Calculated properties

r²SCAN+rVV10 gives YMo4N5 (P4/mmm, #123) a density of 7.72 g/cm³, an energy above competing phases of 23 meV/atom, a cohesive energy of 6.13 eV/atom and a states at Fermi level of 0.27 per eV per atom.

r²SCAN+rVV10 predicts that CuPtMo2S6 (C2221) has a density of 6.14 g/cm³, an energy above competing phases of 45 meV/atom, a cohesive energy of 4.78 eV/atom and a states at Fermi level of 0.23 per eV per atom.

r²SCAN+rVV10 gives Zn2Sb2S5 (Pc) a density of 4.29 g/cm³, an energy above competing phases of 45 meV/atom and a cohesive energy of 3.27 eV/atom.

r2SCAN meta-GGA predicts that VPd6Tl (Fm-3m) has a density of 11.85 g/cm³, an energy above competing phases of 80 meV/atom, a cohesive energy of 4.12 eV/atom and a states at Fermi level of 0.79 per eV per atom.

r2SCAN meta-GGA gives ThVB4 (Cmmm, #65) a density of 8.19 g/cm³, an energy above competing phases of 0 meV/atom, a cohesive energy of 6.61 eV/atom and a states at Fermi level of 0.09 per eV per atom.

r²SCAN+rVV10 predicts that FeSe (I-4m2, #119) has a density of 5.08 g/cm³ and a cohesive energy of 4.07 eV/atom. In the lab, FeSe (P4/nmm) shows a density of 6.7 g/cm³ (300 K) and a cohesive energy of 707 kJ/mol (heats of formation).

r²SCAN+rVV10 gives CrSn3P4 (C2/m, #12) a density of 5.00 g/cm³, an energy above competing phases of 176 meV/atom, a cohesive energy of 3.57 eV/atom and a states at Fermi level of 0.40 per eV per atom.

r2SCAN meta-GGA predicts that Gd2UHfO8 (R-3m) has a density of 9.48 g/cm³ and a cohesive energy of 7.19 eV/atom.